compound  symmetry  case  functional  remark  result
amorphous HfO2 with 6.7 OH/nm²  -  inhibitor layer of 1,2,4-triazole (bound by triazole + OH* → C2H2N3* + H2O), 1.19 nm² periodic slab model  ωB97M-V//r²SCAN+rVV10  r2SCAN+rVV10 missed its lab check on layers' densities and losses; one patch of a glass that a learned potential made  reaction energy per added molecule (from 0 to 0.8 per nm²) -0.46 eV; reaction energy per added molecule (from 0.8 to 1.7 per nm²) -0.73 eV; reaction energy per added molecule (from 1.7 to 2.5 per nm²) -0.10 eV; reaction energy per added molecule (from 2.5 to 3.3 per nm²) -0.64 eV; reaction energy per added molecule (from 3.3 to 4.2 per nm²) -0.23 eV; reaction energy per added molecule (from 4.2 to 5 per nm²) 0.69 eV
gas-phase ion-pair dissociation e⁻ + GaFCl2 → GaCl2⁺ + F⁻ + e⁻  -  -  CCSD(T)//ωB97X-D3(BJ)  not checked against measurements  thermochemical threshold energy at 0 K 10.06 eV
Mo(110) surface with a 1/2 ML (2×1) oxygen overlayer in threefold sites  -  intact adsorbed MoO2Cl2, adsorption density 0.89 nm⁻²  r²SCAN on r²SCAN+rVV10 geometries  partly dissociated, with a bond stretched by over 18%  work function with the adsorbate 5.62 eV
amorphous InGaZnO4 of low density (5.53 g/cm³)  -  O atom (bonded to 1 In, 1 Ga and 2 Zn; 2.88 Å from the defect) at an O vacancy holding one H (charge -1; as H on metal; the missing O was bonded to 2 In and 1 Ga; nearest metals In at 1.4 Å, In at 2.1 Å, Ga at 2.7 Å, Ga at 3.2 Å and Zn at 3.2 Å)  LAK on r²SCAN geometries  such values missed their lab check; a learned potential made the glass; it may ionize in a larger cell; metals trap two of the electrons, and in HSE06 such forms are almost never as stable as charge +1  quadrupole coupling C_Q of ¹⁷O -2.00 MHz
indium zinc oxide (amorphous, 1 In per 3 Zn)  -  Zn atom (neighbours O at 1.86, 1.91, 2.05 and 2.06 Å; nearest metal Zn at 2.71 Å; 4.7 Å from the defect) at an O vacancy (charge +1; the missing O was bonded to 4 Zn; nearest metals Zn at 1.7 Å, Zn at 2.0 Å, Zn at 2.4 Å, Zn at 2.5 Å and Zn at 3.4 Å)  LAK on r²SCAN geometries  a learned potential made the glass; this form is never the stable one in HSE06  net s spin on the atom (in its PAW sphere) 0.004 electrons; net p spin on the atom (in its PAW sphere) 0.004 electrons; net d spin on the atom (in its PAW sphere) 0.002 electrons
TiN  Fm-3m  close-packed A-type step (square microfacet) on the N-terminated (111) surface, (223) vicinal, 12.0 Å terraces, step height 1 layer, no reconstruction, 2nd-lowest-energy edge termination (PBEsol, midpoint μ), min. CN = 3 at Ti, N deficit 1.3 atoms/period vs bulk + terraces, reported site: Ti with CN = 3 (r_cut = 2.53 Å)  DFT-PBEsol  -  outward displacement from the bulk site (normal to the vicinal surface) -0.26 Å; mean change in its bond lengths from the bulk -7.4 %; centre of its occupied d states (relative to the Fermi level) -3.00 eV
H/Ir(211) adlayer system with atomic H  -  periodic surface cell of 1.09 square nanometres  RPBE//rev-vdW-DF2  -  mean formation energy per adsorbate (0.9 per nm², against H2(g)) -0.65 eV; mean formation energy per adsorbate (5.5 per nm², against H2(g)) -0.68 eV; mean formation energy per adsorbate (9.1 per nm², against H2(g)) -0.53 eV; mean formation energy per adsorbate (11.0 per nm², against H2(g)) -0.49 eV; mean formation energy per adsorbate (12.8 per nm², against H2(g)) -0.44 eV; mean formation energy per adsorbate (14.6 per nm², against H2(g)) -0.40 eV
Pd in place of one Si atom 0.3 Å below the Ni/Si-terminated NiSi(111) surface  -  axes b < a < c, Pd relaxes off the site  rev-vdW-DF2  this method missed its lab check on pure metals  substitution energy (Pd taken from solid Pd, Si returned to solid Si) 0.68 eV; segregation energy (from the like site 4.9 Å deep, negative if this site is favored) -0.66 eV
gaseous SeO(OH)  -  name: hydroxooxoselenium  ωB97M-V//ωB97X-D3(BJ)  not checked against measurements  vertical ionization energy 9.26 eV; adiabatic ionization energy 9.04 eV; vertical electron affinity 1.09 eV; adiabatic electron affinity 1.42 eV; anion vertical detachment energy 1.64 eV
dissociation of adsorbed CH2CHN into adsorbed CHCHN and H on the Al/Ni-terminated NiAl(110) surface  -  -  rev-vdW-DF2  -  C-H distance in the transition state (breaking bond) 1.76 Å; magnitude of the transition state's imaginary frequency (rigid slab) 749 cm-1; net Bader charge on the adsorbate in the transition state -1.88 e; zero-point correction to the forward barrier -0.15 eV
monolayer SnS2 on monolayer ZrS2 (parallel, AbC AbC stacking)  -  stacking listed bottom to top, anions in uppercase, layers strained to a common in-plane lattice constant  HSE06 on r²SCAN+rVV10 geometries  not checked against measurements  calculated band gap 1.93 eV
Hf(NEtMe)4 adsorbed on bare Cu2O(111)  -  molecularly adsorbed at 0.81 per nm²  r²SCAN+rVV10  -  net Bader charge on the adsorbate 0.19 e; vacuum level shift on adsorption -1.13 eV
SiO2(101) surface in the α-cristobalite phase with a silanol number of 4.9 OH/nm² (single silanols)  -  etch step (*O)SiF3 + NH3(g) → *OH + SiF3(NH2)(g) (NH3 breaking the last Si-O back bond; once the site has reacted with 2 HF), lateral cell size: 1.63 nm²  transition-state theory on HSE06-D3(BJ)//r²SCAN+rVV10 with a ωB97M-V cluster correction  r2SCAN+rVV10 missed its lab check on barriers; a higher saddle may lie on the way; a lower path may exist  log10 of the rate of crossing the barrier in s⁻¹ (from the gas at 1 Torr, per free site, 250 °C) -6.2; log10 of the rate of crossing the barrier in s⁻¹ (from the gas at 1 Torr, per free site, 600 °C) -3.1; log10 of the rate constant of crossing the barrier in s⁻¹ (from the adsorbed state, 25 °C) -13.2; log10 of the rate constant of crossing the barrier in s⁻¹ (from the adsorbed state, 250 °C) -1.8; log10 of the rate constant of crossing the barrier in s⁻¹ (from the adsorbed state, 600 °C) 4.3
amorphous Si3N4 with 4.3 NH2 and 4.3 NH per 100 Å² of surface  -  reaction [C2H3O2]* + Ru(EtCp)2 → EtCp* + [C2H3O2]Ru(EtCp) (Ru(EtCp)2 = bis(ethylcyclopentadienyl)ruthenium) at a full inhibitor layer of acetic acid (bound by AcOH + NH2* → C2H3O2* + NH3; 4.3 per nm²), 1.16 nm² periodic slab model  r²SCAN+rVV10  not checked against measurements; from a constrained structure, not a true saddle; its edge-sharing tetrahedra may be unusually reactive; one patch of a glass that a learned potential made; the slab has a lower form  transition-state energy (relative to the separated reactants) 5.11 eV; activation barrier (from the adsorbed state) 5.96 eV
gaseous ZrCl4(NMe3)  -  name: tetrachloro(trimethylamine)zirconium  ωB97X-D3(BJ)  -  Zr-Cl distance (center to ligand) 2.352 Å; Zr-N distance 2.470 Å; smallest Cl-Zr-Cl angle 96 degrees; largest Cl-Zr-Cl angle 119 degrees; smallest Cl-Zr-N angle 84 degrees; largest Cl-Zr-N angle 180 degrees
amorphous In-Ga-Zn oxide (In:Ga:Zn = 2:1:3)  -  Ga atom (bonded to 5 O; to 4 O without the defect; 2.77 Å from the defect) at interstitial H (charge +1; as a hydroxyl; nearest metals Zn at 2.3 Å, Zn at 2.3 Å, Zn at 2.7 Å, Zn at 2.7 Å and Ga at 2.8 Å)  DFT (r2SCAN)  not checked against measurements; a learned potential made the glass; without the cell's charged background, about 0.2 eV higher per unit of positive charge; with the core hole its sign may differ  initial-state Ga 1s binding-energy shift (relative to its element's mean in the defect-free film) -0.43 eV; initial-state Ga 1s binding-energy shift (relative to the same atom without the defect) -0.25 eV
otherwise hydrogen-terminated Ge(111) surface  -  reaction Cl* + H* → HCl(g) (recombinative desorption) at two neighbouring top atoms (Ge-Cl and Ge-H), 1.25 nm² simulation cell  r²SCAN+rVV10  this method missed its lab check on barriers; no saddle was found  activation barrier 2.40 eV
SiH3N(CH3)2 adsorbed on tetragonal MoSi2(110) with mixed Mo/Si termination  -  -  r²SCAN+rVV10//rev-vdW-DF2  the same calculation in rev-vdW-DF2 missed its lab check on binding energies; some starts fell apart, so it may be short-lived  harmonic free energy of adsorption at 10 Pa (200 °C) -0.52 eV; harmonic free energy of adsorption at 10 Pa (300 °C) -0.24 eV; harmonic free energy of adsorption at 10 Pa (400 °C) 0.04 eV
CuAl2  I4/mcm  Mn substitutional on Al (MnAl)  RPBE + defect scattering theory  not checked against measurements; the functionals differ widely  residual resistivity in the dilute limit (averaged over directions) 5.38 μΩ cm per at.%
bulk HfF4  C2/c  etch reaction HfF4(s) + 4 HI(g) → HfI4(g) + 4 HF(g)  rev-vdW-DF2//r²SCAN+rVV10  only r2SCAN+rVV10 has a lab check's verdict  overall reaction energy per atom removed 3.41 eV
a free-standing (011) film of 8 cation layers cut from polar orthorhombic (Pca21) ZrO2  -  polar axis c, at -3% biaxial strain, bare, faces named by its polarization as cut  r²SCAN+rVV10  not checked against measurements  in-plane stress along the cell's 5.12 Å edge (of the equally strained bulk crystal, positive if tensile) -12.80 GPa; in-plane stress perpendicular to the cell's 5.12 Å edge (of the equally strained bulk crystal, positive if tensile) -10.58 GPa; in-plane shear stress magnitude along the cell's 5.12 Å edge (of the equally strained bulk crystal) 0.00 GPa
clean Cu(111) surface  -  C atom (in C2H6ClSi; bonded to 3 H and Si; one of 2 alike) of reacted SiMe2Cl2 (split into C2H6ClSi (on Cu) and Cl (on Cu)), adsorption density 1.14 nm⁻²  r²SCAN ΔSCF on r²SCAN+rVV10 geometries  not checked against measurements; other products may be lower  core-level C 1s binding-energy shift (relative to C bonded to 3 H and Si in gaseous SiMe2Cl2, after adding the adsorbate-free surface's work function) -1.99 eV; initial-state part of the C 1s shift (relative to C bonded to 3 H and Si in gaseous SiMe2Cl2, after adding the adsorbate-free surface's work function) 0.26 eV; final-state (screening) part of the C 1s shift (relative to C bonded to 3 H and Si in gaseous SiMe2Cl2, after adding the adsorbate-free surface's work function) -2.25 eV
rutile-phase TiO2 containing 1 Al in place of Ti and 1 F in place of O per 16 formula units  -  minimum-energy configuration among those examined, no residual stress, sp. gr. Cm  HSE06 on r²SCAN+rVV10 geometries  not checked against measurements  calculated band gap 3.47 eV
polar orthorhombic (Pca21) ZrO2 with Ba on 3.12% of the cation sites and compensating vacancies on 1.56% of the O sites  -  (001) film at +1% biaxial strain, one quasi-random Zr31BaO63 cell, uniform polarization reversal with the polar and spacer layers swapping roles  r²SCAN+rVV10  -  volume per cation site (at the transition state) 35.08 Å³; calculated band gap (at the transition state) 4.05 eV